Formula; Space group; Case; Functional; Remark; Result
ordered Ga₀.₅Al₀.₅P; P3m1, trigonal; uniaxial strain ∥ [0001]: -1.6%; PET-MAD-S 1.6 (machine-learned potential); -; "strain energy 2.876 meV atom⁻¹; longitudinal stress in uniaxial tension (+) or compression (−) -2.800 GPa"
zinc blende GaN; -; biaxial ε∥ = +1.2%, (110) plane; GGA-PBE; -; "strain energy 3.956 meV atom⁻¹; half-trace of the in-plane stress tensor (compression negative) 4.352 GPa"
GaAlN2; Pmn21; -2.4% uniaxial strain along [100]; PET-OMat-S (machine-learned potential); -; "strain energy 6.544 meV atom⁻¹; longitudinal stress in uniaxial tension (+) or compression (−) -7.794 GPa"
Zr2TiPtSi4; Pm; +2% biaxial strain in the (001) plane, other dimensions held; PET-MAD-S 1.6 (machine-learned potential); -; "strain energy 13.22 meV atom⁻¹; half-trace of the in-plane stress tensor (compression negative) 6.142 GPa"
Sn2GeTe3; P-3m1; +2% biaxial strain in the (11-20) plane, other dimensions held; r²SCAN; doubtful; strain energy 8.433 meV atom⁻¹
ordered Hf₀.₇₅Zr₀.₂₅O₂; P4̄m2, tetragonal; biaxial ε∥ = +1.5%, (100) plane; PET-OMat-S (machine-learned potential); -; "strain energy 3.925 meV atom⁻¹; half-trace of the in-plane stress tensor (compression negative) 3.543 GPa"
GeSi₂N₄; Pm, monoclinic; biaxial ε∥ = +0.75%, (100) plane; MACE-MPA-0 (machine-learned potential); -; "strain energy 1.533 meV atom⁻¹; half-trace of the in-plane stress tensor (compression negative) 2.901 GPa"
HfNiGeSi; Pm, monoclinic; biaxial ε∥ = -1.2%, (001) plane; GGA-PBE; doubtful; strain energy 2.399 meV atom⁻¹
Sn2SiGeO8; Pmmm; +1% uniaxial strain along [100]; rigid-ion Morse (force field); -; "strain energy 1.165 meV atom⁻¹; longitudinal stress in uniaxial tension (+) or compression (−) 3.565 GPa"
β-Ga₂O₃; C2/m, monoclinic; biaxial ε∥ = +0.75%, (010) plane; MACE-MPA-0 (machine-learned potential); -; "strain energy 1.154 meV atom⁻¹; half-trace of the in-plane stress tensor (compression negative) 2.232 GPa"
diaspore-type HGaO₂; -; uniaxial strain ∥ [010]: -0.75%; GGA-PBEsol; -; "strain energy 0.400 meV atom⁻¹; longitudinal stress in uniaxial tension (+) or compression (−) -2.094 GPa"
WMoSe₂Te₂; P6̄m2, hexagonal; uniaxial strain ∥ [112̄0]: -2%; rev-vdW-DF2; -; "strain energy 4.591 meV atom⁻¹; longitudinal stress in uniaxial tension (+) or compression (−) -3.229 GPa"
CaZnFe₄O₈; R3m, rhombohedral; uniaxial strain ∥ [11̄00]: -3%; rigid-ion Morse (force field); -; "strain energy 5.694 meV atom⁻¹; longitudinal stress in uniaxial tension (+) or compression (−) -5.400 GPa"
W₆C₅; C2/m, monoclinic; uniaxial strain ∥ [100]: +1%; SevenNet-0 (machine-learned potential); -; "strain energy 0.265 meV atom⁻¹; longitudinal stress in uniaxial tension (+) or compression (−) 0.751 GPa"
ordered Ge₀.₅Si₀.₅O₂; C2, monoclinic; (001) plane strained biaxially by +2.4%, remaining dimensions unchanged; MACE-MPA-0 (machine-learned potential); -; "strain energy 3.911 meV atom⁻¹; half-trace of the in-plane stress tensor (compression negative) 1.526 GPa"
In₄GaAlP₆; Cm, monoclinic; under +3.38% shear between [001] and [010]; PET-OMAD-S (machine-learned potential); -; "strain energy 1.833 meV atom⁻¹; shearing stress (τ) 0.726 GPa"
HgSnCO; R3m, rhombohedral; under +1.8% shear between [11̄00] and [0001]; GGA-PBE; -; "strain energy 0.597 meV atom⁻¹; shearing stress (τ) 0.586 GPa"
PdHg₂Zn; Pmm2, orthorhombic; biaxial ε∥ = -1.5%, (001) plane; optB88-vdW; doubtful; strain energy 2.060 meV atom⁻¹
Ir₇Pt; Cmmm, orthorhombic; biaxial ε∥ = -1.2%, (010) plane; GFN1-xTB (tight binding); -; "strain energy 3.987 meV atom⁻¹; half-trace of the in-plane stress tensor (compression negative) -4.000 GPa"
K2NiF4-type Sr₂ZrO₄; -; uniaxial strain ∥ [110]: +0.5%; SevenNet-l3i5 (machine-learned potential); -; "strain energy 0.178 meV atom⁻¹; longitudinal stress in uniaxial tension (+) or compression (−) 0.712 GPa"
Sr₂NiCoO₆; P4/mmm, tetragonal; (100) plane strained biaxially by -3.6%, remaining dimensions unchanged; PET-OMat-S (machine-learned potential); -; "strain energy 29.97 meV atom⁻¹; half-trace of the in-plane stress tensor (compression negative) -12.42 GPa"
WMo3S6Se2; Pm; +0.5% uniaxial strain along [010]; PET-OMat-S+D3(BJ) (machine-learned potential); -; "strain energy 0.276 meV atom⁻¹; longitudinal stress in uniaxial tension (+) or compression (−) 0.944 GPa"
PdAuSn₈; C222, orthorhombic; biaxial ε∥ = -1.6%, (010) plane; GGA-PBEsol; doubtful; strain energy 3.995 meV atom⁻¹
Mo₃TlTe₃; P6₃/m, hexagonal; uniaxial strain ∥ [112̄0]: +0.75%; GGA-PBEsol; -; "strain energy 0.121 meV atom⁻¹; longitudinal stress in uniaxial tension (+) or compression (−) 0.275 GPa"